First-principles data

| Compound | Symmetry | Method | Result |
|---|---|---|---|
| Hf2Zn3Ga | Fmmm | r²SCAN | Re(ε) at 633 nm 3.8; imaginary part of the dielectric constant at a wavelength of 633 nm 17 |
| Ba2Ti2F11 | P3221 | r²SCAN+U | average QTAIM charge of Ba 1.77 e; average QTAIM charge of Ti 2.40 e; average QTAIM charge of F -0.76 e |